First-principles data

| crystal | system | method | remark | electron affinity from the bulk CBM, averaged over both surfaces [eV] |
|---|---|---|---|---|
| free-standing ZrO2 slab (parent phase: antipolar orthorhombic Pbca, orientation: (100), cation layers: 6) | top and bottom surfaces each with 2 HCl added per 27 Å², Miller indices of the 10.1 × 5.3 × 5.1 Å cell | HSE06 on r2SCAN+rVV10 geometries | not checked against measurements; sensitive to the arrangement of H; the k-mesh can miss a band edge | 4.17 |